Calculated properties

We ran DFT-r2SCAN on ScZrSn in P63/mmc, No. 194 and found that its shear modulus is 49 GPa and its Young's modulus is 124 GPa. When the (31-1) surface of Ag5Al3 in C2/m is calculated with DFT-r2SCAN, the surface energy is 0.83 J/m². When forsterite (Mg2SiO4) is calculated with Boltzmann equation in r2SCAN, the share of the lattice thermal conductivity that is tunnelling between modes at 300 K by the Boltzmann equation in r2SCAN is 5.00 %, the ratio of the best direction's lattice thermal conductivity to the worst's at 300 K by the Boltzmann equation in r2SCAN is 2.14, the lattice thermal conductivity in r2SCAN at 300 K in the worst direction is 6.54 W/(m K), the mean width of the phonons, as a share of their frequency, at 300 K by the Boltzmann equation in r2SCAN is 1.20 % and the mean lattice thermal conductivity at 300 K by the Boltzmann equation in r2SCAN is 10.86 W/(m K). As measured, it has a thermal conductivity of 3.46 W/(m K) (forsterite, ceramic). When Sr2MgIrO6 in I4/m, No. 87 is calculated with DFT-r2SCAN, the calculated least direct gap is 0.63 eV and the calculated band gap with spin-orbit coupling is 0.42 eV. When Sc3AsTe2 in R-3m, No. 166 (spin-orbit: if heavy) is calculated with derived from Eliashberg theory (on r2SCAN's linear response, with PBEsol's spin-orbit correction), the thermodynamic critical field at 0 K is 0 mT. When Sr4As2O in I4/mmm is calculated with r2SCANh (remark: without LO-TO splitting), the highest zone-center phonon frequency is 360 cm⁻¹. When LiLa3Al2 in P-3m1 is calculated with DFT-r2SCAN, the density is 4.69 g/cm³, the energy above competing phases is 47 meV/atom, the cohesive energy is 3.70 eV/atom and the states at Fermi level is 0.90 per eV per atom. When Pr2SiO4(CN2) in P-1, No. 2 is calculated with r2SCAN+rVV10, the shear modulus is 49 GPa and the Young's modulus is 125 GPa.